First-principles data

compound	space group	method	result
CaMg6ZnO8	#123	r2SCAN shifted to the HSE06 gap	refractive index perpendicular to the c axis at 589 nm 1.79; index of refraction along c at a wavelength of 589 nm 1.78
Pd5Sb	C2/m	r2SCAN	V_zz at the Sb nucleus 5.36 ×10²¹ V/m²; asymmetry parameter of the electric field gradient at Sb 0.51; unsigned quadrupole coupling constant (QCC) of Sb 70.4 MHz; highest Sb NQR frequency 20.2 MHz